low-cristobalite SiO$_{2}$ (101) facet terminated by single silanols at 4.9/nm², C atom (in C2H7Si; bonded to 3 H and Si; one of 2 alike) of the adsorbed product of the step O-SiMe2(NMe2)* → O-SiHMe2* + MeN=CH2 (earlier: SiMe2(NMe2)2 binds at O-H and loses NMe2 as HNMe2), surface coverage 0.61 nm⁻² by r2SCAN ΔSCF on r2SCAN+rVV10 geometries (remark: not checked against measurements; the product may have lower forms) -> core-level C 1s binding-energy shift (relative to C bonded to 3 H and Si in gaseous SiMe2(NMe2)2) 0.30 eV, initial-state part of the C 1s shift (relative to C bonded to 3 H and Si in gaseous SiMe2(NMe2)2) 0.69 eV, final-state (screening) part of the C 1s shift (relative to C bonded to 3 H and Si in gaseous SiMe2(NMe2)2) -0.39 eV
clean CoSi$_{2}$(111) surface with Si–Co–Si trilayer termination, C atom (in CH3; bonded to 3 H, and to Si of the surface; one of 2 alike) of reacted AlMe3 (split into CH3Al (on Co and Si) and 2 × CH3 (on Si)), surface coverage 0.91 nm⁻² by RPBE ΔSCF on r2SCAN+rVV10 geometries (remark: not checked against measurements; other products may be lower) -> core-level C 1s binding-energy shift (relative to C bonded to 3 H and Al in gaseous AlMe3, after adding the adsorbate-free surface's work function) -0.96 eV
bare RuAl(110), C atom (bonded to 2 H and C, and to Ru of the surface) of intact adsorbed C2H4, coverage 1.00 per nm² by r2SCAN ΔSCF on r2SCAN+rVV10 geometries (remark: not checked against measurements) -> core-level C 1s binding-energy shift (relative to C bonded to 2 H and C in gaseous C2H4, after adding the adsorbate-free surface's work function) -2.57 eV, initial-state part of the C 1s shift (relative to C bonded to 2 H and C in gaseous C2H4, after adding the adsorbate-free surface's work function) 0.95 eV, final-state (screening) part of the C 1s shift (relative to C bonded to 2 H and C in gaseous C2H4, after adding the adsorbate-free surface's work function) -3.52 eV
bare Mo(110), C atom (in CH3N; bonded to 3 H and N) of the adsorbed product of the step NMe2* → NMe* + CH3* (earlier: NMe2 is adsorbed alone), coverage 0.89 per nm² by PBEsol ΔSCF on r2SCAN+rVV10 geometries (remark: not checked against measurements; the product may have lower forms) -> core-level C 1s binding-energy shift (relative to C bonded to 3 H and N in gaseous HNMe2, after adding the adsorbate-free surface's work function) -1.46 eV
OH-terminated m-HfO$_{2}$(-111) (terminal OH: 2.3 nm⁻², bridging OH: 2.3 nm⁻²), C atom (bonded to H, 2 C and Mg; one of 5 alike) of intact adsorbed MgCp2, surface coverage 0.76 nm⁻² by r2SCAN ΔSCF on r2SCAN+rVV10 geometries (remark: not checked against measurements; partly dissociated, with a bond stretched by over 18%) -> core-level C 1s binding-energy shift (relative to C bonded to H, 2 C and Mg in gaseous MgCp2) -1.47 eV, initial-state part of the C 1s shift (relative to C bonded to H, 2 C and Mg in gaseous MgCp2) -0.20 eV, final-state (screening) part of the C 1s shift (relative to C bonded to H, 2 C and Mg in gaseous MgCp2) -1.27 eV
4H-SiC/SiO$_{2}$ heterostructure formed on the polar faces, C atom (bonded to 1 C at 1.30 Å and 2 Si at 1.83 Å; bonded to the added C; 6.1 Å into the 4H-SiC from the interface at the C face (000-1) of 4H-SiC) at interstitial C (charge +1; spin moment 1 μB; 5.3 Å into the 4H-SiC from the interface at the C face (000-1) of 4H-SiC) in a stack by r2SCAN ΔSCF on HSE06 geometries (remark: atoms' shifts narrowly missed their lab check; one small model of the interface; the mean of any spin-split line; includes a move of the unpaired electrons, which photoemission may not show) -> core-level C 1s binding-energy shift (relative to the mean line inside the 4H-SiC without the defect) 1.01 eV
Ru(0001)-p(2×2)-O (θ = 1/4, hcp sites), C atom (bonded to 2 H and 2 C) of intact adsorbed EtCOOH, surface coverage 0.99 nm⁻² by PBEsol ΔSCF on r2SCAN+rVV10 geometries (remark: not checked against measurements; the hole is probably overscreened in this small cell) -> core-level C 1s binding-energy shift (relative to C bonded to 2 H and 2 C in gaseous EtCOOH, after adding the adsorbate-free surface's work function) -0.59 eV
bare α-Al2O3(0001), C atom (in C9H24HfN3; bonded to 3 H and N; one of 3 alike) of the adsorbed product of the step Hf(NEtMe)4 → Hf(NEtMe)3* + NEtMe*, coverage 0.73 per nm² by r2SCAN ΔSCF on r2SCAN+rVV10 geometries (remark: not checked against measurements; the product may have lower forms) -> core-level C 1s binding-energy shift (relative to C bonded to 3 H and N in gaseous Hf(NEtMe)4) -0.32 eV, initial-state part of the C 1s shift (relative to C bonded to 3 H and N in gaseous Hf(NEtMe)4) 0.42 eV, final-state (screening) part of the C 1s shift (relative to C bonded to 3 H and N in gaseous Hf(NEtMe)4) -0.74 eV